DFT results

KNiRhF5 in Imma | DFT-HSE06 | computed E$_{g}$: 0.0 eV
KCo2PdCl8 in P-1 | DFT-HSE06 | computed E$_{g}$: 1.3 eV
C4H5AgN4S2 in P-1 | DFT-HSE06 | computed E$_{g}$: 4.1 eV
TiCrRhGa in F-43m | DFT-HSE06 | computed E$_{g}$: 0.0 eV
Rb$_{2}$Ga$_{2}$Si$_{3}$O$_{10}$ in No. 5 | DFT-r2SCAN | computed E$_{g}$: 5.1 eV
ScVN$_{2}$ in No. 166 | DFT-HSE06 | computed E$_{g}$: 1.0 eV
Cs$_{3}$KIn$_{2}$Br$_{6}$ in No. 12 | r2SCAN+rVV10 | computed E$_{g}$: 3.2 eV
Rb3CuPd2F9 in C2/m | DFT-HSE06 | computed E$_{g}$: 3.1 eV
FrFe$_{2}$Se$_{3}$ in No. 63 | DFT-HSE06 | computed E$_{g}$: 2.2 eV
BaMgInSn2 in I-4m2 | DFT-r2SCAN | computed E$_{g}$: 0.0 eV
TiS$_{2}$Cl$_{2}$ in No. 12 | DFT-HSE06 | computed E$_{g}$: 1.9 eV
BaNiAs in P213 | DFT-r2SCAN | computed E$_{g}$: 0.0 eV
Ce5O4N in I4/m | DFT-HSE06 | computed E$_{g}$: 0.0 eV
TlNbV$_{2}$O$_{8}$ in No. 62 | DFT-HSE06 | computed E$_{g}$: 3.7 eV
FeCoB in Pnma | DFT-HSE06 | computed E$_{g}$: 0.0 eV
AgAsS2 in C2/c | DFT-r2SCAN | computed E$_{g}$: 1.8 eV; vs experiment: AgAsS2 (phase not stated): band gap = 2.08 eV (295 K, indirect, polarization perpendicular to crystal axis, indirect absorption edge)